First-principles data

## spinel GeCu2O4 [I41/amd, tetragonal], Nb substituting for Cu (NbCu), substitution level 1/8
r2SCAN+rVV10 results
remark: doubtful: it includes the strain energy of another functional's geometry
ΔE_sub: -3.66 eV

## Y2CoAl [P4/mmm, tetragonal], Sn substituting for Al (SnAl), substitution level 1/8
BEEF-vdW results
remark: doubtful: it includes the strain energy of another functional's geometry
ΔE_sub: -0.45 eV

## Zr5Pb3 [P63/mcm, hexagonal], Sn substituting for Pb (SnPb), substitution level 1/12
LDA results
remark: doubtful: it includes the strain energy of another functional's geometry
ΔE_sub: -0.78 eV

## SnGe2SiSe8 [P2, monoclinic], In substituting for Ge (InGe) (site 2 of 2), substitution level 1/8
LDA results
remark: doubtful: it includes the strain energy of another functional's geometry
ΔE_sub: 0.38 eV

## K2NaIrH6 [Fm-3m, cubic], Cd substituting for Ir (CdIr), substitution level 1/4
BLYP results
remark: doubtful: it includes the strain energy of another functional's geometry
ΔE_sub: 4.46 eV

## Cu10Sn3 [P63/m, hexagonal], Pb substituting for Sn (PbSn), substitution level 1/6
PET-OMat-S (machine-learned potential) results
ΔE_sub: 0.82 eV

## Cd3SnSe4 [I-42m, tetragonal], In substituting for Sn (InSn), substitution level 1/4
PBEsol results
ΔE_sub: -0.31 eV

## Ti2WNi [Fm-3m, cubic], Hf substituting for Ti (HfTi), substitution level 1/16
HSE06 results
ΔE_sub: 0.41 eV

## Sr5MgZn2 [Fmmm, orthorhombic], Zr substituting for Sr (ZrSr) (9-fold site), substitution level 1/20
BEEF-vdW results
remark: doubtful: it includes the strain energy of another functional's geometry
ΔE_sub: 1.66 eV

## Ba2VN3 [Cmcm], S substituting for N (6-fold site), 1 in 18
HSE06 results
remark: doubtful: it includes the strain energy of another functional's geometry
ΔE_sub: 0.50 eV

## rhombohedral Al4C3, Sb substituting for Al (SbAl) (site 1 of 2), substitution level 1/28
PBEsol results
ΔE_sub: 5.08 eV

## GeSiCSn [Cm, monoclinic], Al substituting for Ge (AlGe) (site 1 of 3), substitution level 1/6
r2SCAN results
ΔE_sub: 0.79 eV

## CaPdCuZn [R3m, rhombohedral], Sr substituting for Ca (SrCa), substitution level 1/8
HSE06 results
ΔE_sub: 0.08 eV

## La6BiSe5 [C2/m, monoclinic], Te substituting for Se (TeSe) (site 1 of 3), substitution level 1/15
LDA results
remark: doubtful: it includes the strain energy of another functional's geometry
ΔE_sub: 1.01 eV

## BaIrRhB2 [I-4m2, tetragonal], P substituting for B (PB), substitution level 1/10
PET-MAD-S 1.6 (machine-learned potential) results
ΔE_sub: -1.12 eV

## pyrochlore Tl2Pt2O7, Cd substituting for Tl (CdTl), substitution level 1/8
r2SCAN+SOC results
remark: doubtful: it includes the strain energy of another functional's geometry
ΔE_sub: -0.38 eV